Calculated properties

Calculations on Cd substituting for In in zinc-blende InSb (F-43m) (1 in 16) with PBEsol yield a ΔE_sub of 0.37 eV.

With PBEsol, we obtain for the monoclinic YNbO4(010) surface (16.4 Å film) a CBM depth below vacuum of 3.82 eV.

Calculations on Bi3SbSe2Te4 (Cm, monoclinic) with GLLB-SC yield a m_e* of 0.13 mₑ.

With PBE, we obtain for a two-dimensional crystal of BP a maximum zone-centre vibrational frequency of the computational cell of 955.0 cm^-1.

With PBE+D3, we obtain for a sheet of 1T-SnSe2 (P-3m1) (2 layers) a VBM depth below vacuum of 5.95 eV.

With WC, we obtain for the HfZr2N3(10-10) surface (P-3m1, trigonal) (8.3 Å film) an electronic density of states near the Fermi level (within about 0.2 eV) of 0.484 states/eV per atom.

With PBE, we obtain for a two-dimensional crystal of ordered Si0.25Ge0.75C a CBM depth below vacuum of 2.70 eV.

Calculations on W3Ni (Pm-3m) with PET-OMat-S (machine-learned potential) yield an average volume per atom of 14.9 Å3/atom.

Calculations on the TiTaSi4(110) surface (F222, orthorhombic) (8.3 Å film) with r²SCAN yield a work function Φ of 4.23 eV.

With HSE06@PBE, we obtain for a sheet of Al2PCl (Pmn21) (1 layer) a VBM depth below vacuum of 6.39 eV.

Calculations on NbPbS2 (P63/mmc) with r²SCAN (remark: doubtful) yield an electronic density of states near the Fermi level (within about 0.4 eV) of 0.324 states/eV per atom.

With HSE03, we obtain for neutral interstitial oxygen in polar orthorhombic HfO2 (Pca21, orthorhombic) (24-atom cell) a theoretical width of the largest electronic gap close to E_F of 5.191 eV and a theoretical ε(lowest unoccupied) − ε(highest occupied) of 5.191 eV. In experiments on undoped HfO2 (phase not stated), the band gap is 5.8 eV (approximate).

With PET-OMat-S (machine-learned potential), we obtain for PtPd5Si3 (Amm2, orthorhombic) (remark: without LO-TO splitting) a top zone-centre optical mode of 367 cm^-1.

Calculations on MnP-type WP with PET-OMat-S (machine-learned potential) yield a formation energy of -0.36 eV atom⁻¹.

With PBEsol, we obtain for a neutral zirconium monovacancy in ZrTaNb2N4 (P-6m2, hexagonal) (32-atom cell) an electronic density of states near the Fermi level (within about 0.4 eV) of 0.270 states/eV per atom.

With PBE, we obtain for the NaCl-type HfC(110) surface (4.8 Å film) an electronic density of states near the Fermi level (within about 0.2 eV) of 0.471 states/eV per atom.

With PBEsol, we obtain for a neutral Y-on-Ta antisite in M'-YTaO4 (P2/c) (24-atom cell) a maximum local spin moment of 0.410 μB.

With revPBE+D3(BJ), we obtain for the (010) surface of Al5P2As3 (Cm) (4.0 Å film) a VBM depth below vacuum of 5.69 eV.

Calculations on the D022 VNi3(100) surface (8.7 Å film) with PET-OMat-S (machine-learned potential) yield a surface energy of 2.70 J m-2.

Calculations on TaP (P-6m2) with PBEsol yield a formation energy of -1.01 eV atom⁻¹.

Calculations on ordered Cd0.5Zn1.5SO (Amm2, orthorhombic) with PBE+U yield a m_e* of 0.19 mₑ.

Calculations on ordered WS1.25Se0.75 (Cm, monoclinic) with r2SCAN+D3(BJ) yield a lattice parameter a of 25.96 Å, a lattice parameter b of 3.216 Å, a c of 5.568 Å and a β (conventional cell) of 102.4 degrees.

Calculations on a two-dimensional crystal of Sn2GeTe6 with PBE+D3(BJ) yield a work function Φ of 5.08 eV.

Calculations on a neutral phosphorus monovacancy (next to 3 B and 1 Ga) in GaBP2 (R3m, rhombohedral) (under +1% of biaxial strain in the (0001) plane ({111} on the underlying cubic axes), 28-atom cell) with PBE (remark: doubtful) yield a total magnetization of the cell of 0.998 μB.

Calculations on a two-dimensional crystal of VAsBr (P3m1, trigonal) (1 layer) with PBE+D3(BJ) yield a cleavage energy E_cl of 0.65 J m-2.

Calculations on a sheet of CuCl (P42/ncm) (3 layers) with HSE06 yield a theoretical bandgap energy of 3.78 eV. As measured, bulk CuCl (F-43m) has a band gap of 3.4 eV (direct).

Calculations on TaNbO5 (Cm, monoclinic) with PBEsol yield an average volume per atom of 13.8 Å3/atom.

Calculations on molybdenum replacing tungsten in tetragonal WSi2 (1 in 9) with PBEsol yield a lattice parameter a of 3.203 Å, a c of 7.818 Å, an average distance from the dopant site to its 10 nearest neighbors of 2.608 Å and a change in cell volume per atom of -0.069 %.

With r²SCAN, we obtain for ordered RbBSe0.5S2.5 (P21, monoclinic) a formation energy of -0.84 eV atom⁻¹.

Calculations on neutral interstitial indium in ordered In0.25Ga0.5Al0.25Sb (R3m, rhombohedral) (32-atom cell) with PBE+D3 yield a theoretical ε(lowest unoccupied) − ε(highest occupied) of 0.000 eV.

Calculations on the half-Heusler TiNiSi(110) surface (7.9 Å film) with PET-OMat-S (machine-learned potential) yield a surface energy of 2.28 J m-2.

With r2SCAN+D3(BJ), we obtain for NbW3Se8 (Pmm2) a lattice parameter a of 3.337 Å, a lattice parameter b of 12.94 Å, a c of 5.784 Å, a mass per unit volume of 8.485 g/cm³, a ⟨d_NN⟩ of 2.535 Å and an average distance between W and its 6 nearest neighbours of 2.536 Å.